{"compound": "Li2VO6P", "space_group": "Pna21", "method": "DFT (r2SCAN)", "distance between the nearest phosphorus and oxygen atoms [Å]": 1.51, "distance between the nearest vanadium and oxygen atoms [Å]": 1.63, "distance between the nearest lithium and oxygen atoms [Å]": 1.96}
{"compound": "Mn2GaO4", "space_group": "P4122", "method": "r2SCAN+U", "distance between the nearest manganese and oxygen atoms [Å]": 1.94, "distance between the nearest gallium and oxygen atoms [Å]": 1.95}
{"compound": "Ta3Cr", "space_group": "P4/mmm", "method": "DFT (r2SCAN)", "distance between the nearest tantalum and chromium atoms [Å]": 2.70, "NN Ta–Ta separation [Å]": 2.86}
{"compound": "CuMg2WO6", "space_group": "P21/c", "method": "DFT (r2SCAN)", "distance between the nearest copper and oxygen atoms [Å]": 1.84, "distance between the nearest tungsten and oxygen atoms [Å]": 1.89, "distance between the nearest magnesium and oxygen atoms [Å]": 2.02}
{"compound": "In8Ag3La3", "space_group": "Immm", "method": "DFT (r2SCAN)", "NN In–In separation [Å]": 2.86, "distance between the nearest silver and indium atoms [Å]": 2.87, "distance between the nearest lanthanum and silver atoms [Å]": 3.33, "distance between the nearest lanthanum and indium atoms [Å]": 3.38}
{"compound": "Co3NiLa4O12", "space_group": "P-1", "method": "r2SCAN+U", "distance between the nearest cobalt and oxygen atoms [Å]": 1.88, "distance between the nearest nickel and oxygen atoms [Å]": 2.00, "distance between the nearest lanthanum and oxygen atoms [Å]": 2.39}
{"compound": "Sn3Pd4NiSr2", "space_group": "P-4m2", "method": "DFT (r2SCAN)", "distance between the nearest nickel and palladium atoms [Å]": 2.63, "distance between the nearest palladium and tin atoms [Å]": 2.63, "distance between the nearest strontium and palladium atoms [Å]": 3.44}
{"compound": "SnRh6La2B", "space_group": "R-3m", "method": "DFT (r2SCAN)", "distance between the nearest rhodium and boron atoms [Å]": 2.06, "distance between the nearest rhodium and tin atoms [Å]": 2.64, "distance between the nearest lanthanum and rhodium atoms [Å]": 3.00}
{"compound": "In16Ni3Y4", "space_group": "P4/mmm", "method": "DFT (r2SCAN)", "distance between the nearest nickel and indium atoms [Å]": 2.53, "NN In–In separation [Å]": 2.88, "distance between the nearest yttrium and indium atoms [Å]": 3.23}
{"compound": "AuPdZr2", "space_group": "P4/mmm", "method": "DFT (r2SCAN)", "distance between the nearest zirconium and gold atoms [Å]": 2.95, "distance between the nearest zirconium and palladium atoms [Å]": 2.95}
{"compound": "LiSnRuO4", "space_group": "Imma", "method": "DFT (r2SCAN)", "distance between the nearest lithium and oxygen atoms [Å]": 1.97, "distance between the nearest tin and oxygen atoms [Å]": 2.06, "distance between the nearest ruthenium and oxygen atoms [Å]": 2.07}
{"compound": "IrRh2Mg", "space_group": "Imm2", "method": "DFT (r2SCAN)", "distance between the nearest magnesium and rhodium atoms [Å]": 2.63, "distance between the nearest rhodium and iridium atoms [Å]": 2.67}